Calculated properties

At the TM level, a sulfur dopant on an arsenic site (site 6 of 8) in monoclinic ordered In0.25Al0.75BAs2 (Cm, monoclinic) (1-in-24 replacement) (remark: doubtful: it includes the strain energy of another functional's geometry) shows a ΔE_sub of 0.7 eV.